- Ce-doped polar orthorhombic ZrO2 (Pca2₁) with Ce on 12.5% of cation sites, film constrained in plane to the (111) net of the polar phase, biaxially strained by 0%, own lowest-energy orientation, alloy modeled by one Zr28Ce4O64 SQS: r²SCAN+rVV10 volume per cation 34.91 Å^3, mean in-plane stress (tensile positive) 0.3 GPa
- amorphous GaZnO_x (Ga/Zn = 1/1), Zn atom (with a share of the trapped electrons; neighbours O at 1.97, 2.11 and 2.30 Å; nearest metal Ga at 2.44 Å; 2.33 Å from the defect) at interstitial H (charge -1; as a hydroxyl; nearest metals Zn at 2.2 Å, Zn at 2.3 Å, Ga at 2.4 Å, Ga at 2.5 Å and Zn at 2.6 Å): HSE06 ΔSCF on r²SCAN geometries (remark: not checked against measurements; a learned potential made the glass; metals trap two of the electrons; includes a lasting rearrangement of the glass; without the cell's charged background, about 0.2 eV higher per unit of positive charge) ΔE_B(Zn 2p) with respect to the pristine-film Zn average 0.65 eV
- amorphous In-Ga-Zn oxide (In:Ga:Zn = 1:4:1), In atom (bonded to 5 O; 3.60 Å from the defect) at interstitial H (charge -1; as H on metal; nearest metals Ga at 1.8 Å, In at 1.9 Å, Ga at 2.2 Å, Ga at 3.2 Å and Ga at 3.3 Å): r2SCAN (remark: not checked against measurements; a learned potential made the glass; usually not the lowest form at this charge; includes a lasting rearrangement of the glass; without the cell's charged background, about 0.2 eV higher per unit of positive charge; with the core hole its sign may differ) In 1s binding energy shift in the initial-state approximation, relative to the In mean in the pristine film -0.33 eV, initial-state ΔBE(In 1s) vs. the same atom without the defect -0.53 eV
- atomic H adsorbed on amorphous Si3N4 with 4.3 NH2 and 4.3 NH per nm², coverage of 0.86 × 10¹⁴ cm⁻²: rev-vdW-DF2//r²SCAN+rVV10 (remark: not checked against measurements; a self-trapped state could be lower; one small patch, and a learned potential made the glass; the surface is metastable, as it has a lower form) binding energy to the surface (negative if bound) -0.67 eV, E_ads (vs. ½ H2) 1.76 eV
- oxygen vacancy (V_O) close to the interface between amorphous La2O3 and amorphous SiO2, distance to interface 2 = 1.5 Å, in a-La2O3, La coordination number 4: r2SCAN (remark: one site in one model; a metastable level in HSE06; the glass itself may hold the carrier; a lower electronic state wasn't relaxed; a nearby site is lower; a lower state of another sort isn't counted; not converged with the cell's size; a lower structure may be missing; the same calculation in HSE06 missed its lab check) +2/0 trap level above the valence band edge of amorphous La2O3 2.76 eV
- one carbon atom introduced into the amorphous Ru37Ta37N26 structure, in one cell, at the highest saddle of the easiest endless path, with nearby atoms Ru 1.86, Ru 1.87, Ta 2.10, Ru 2.18 Å away, without zero-point energy: r2SCAN (remark: not checked against measurements; an unconverged hop may be higher; for H in metallic glasses such barriers are mostly above the measured ones; a learned potential made the glass) apparent activation energy of permeation per atom, diamond reference 1.92 eV, activation energy for diffusion 2.15 eV
- am-HfO2 with a surface OH concentration of 6.7 per nm², N atom (bonded to 2 C and Hf) of intact adsorbed HfCp(NMe2)3, coverage 0.84 × 10¹⁴ cm⁻²: HSE06 ΔSCF on r²SCAN+rVV10 geometries (remark: not checked against measurements; one small patch, and a learned potential made the glass; at best metastable, as a reacted form is lower; a bond of the surface opens) N 1s core-level shift (CLS) vs. N bonded to 2 C and Hf in gas-phase CpHf(NMe2)3, averaged over 3 such atoms -0.62 eV
- gas-phase ion-pair formation e⁻ + LaEt2(OH) → LaEt(OH)⁺ (rearranged) + C2H5⁻ + e⁻: PBE0-D3(BJ)//ωB97X-D3(BJ) (remark: not checked against measurements) thermochemical reaction threshold ΔE(0 K) 7.61 eV
- decomposition of CH3CH2I* into CH2CH2I* and H* over Ru(0001) with MeCp preadsorbed at 1.9 × 10¹⁴ cm⁻², 1.59 nm² of surface per periodic cell: r²SCAN+rVV10//rev-vdW-DF2 (remark: not checked against measurements; an adsorbed state may be short-lived) reaction energy for separately adsorbed reactants and products 0.02 eV
- C2H6* dissociation to 2 CH3* on the Si termination of Mo5Si3(110): rev-vdW-DF2 breaking C–C bond length in the transition state 2.26 Å, absolute value of the transition-state imaginary frequency, frozen slab 744 cm^-1, q_ads(TS), net Bader charge -0.19 e, zero-point energy correction to the forward activation energy -0.13 eV
- amorphous-phase Zn2SiO4, reaction Si-O + HCl → Si-Cl + H-O of one molecule with one Si-O bond, no molecule present, typical Si–O site, d = 1.65 Å, attacked Si coordinated by 4 O, leaving O by 1 Si and 2 Zn making 117° and 134° with the bond: r²SCAN+rVV10 (remark: a learned potential made the glass) Bader atomic charge Q of the attacked silicon centre 3.23 e, net atomic charge of the leaving O from Bader analysis -1.47 e
- amorphous In-Ga oxide (In:Ga = 1:5), O atom (bonded to 1 In and 2 Ga; 3.10 Å from the defect) at interstitial H (charge +1; as a hydroxyl; nearest metals Ga at 2.4 Å, In at 2.6 Å, Ga at 2.7 Å, Ga at 2.9 Å and Ga at 3.0 Å): r2SCAN (remark: such values missed their lab check; a learned potential made the glass) C_Q (e²qQ/h) of ¹⁷O 5.82 MHz, EFG tensor asymmetry 0.09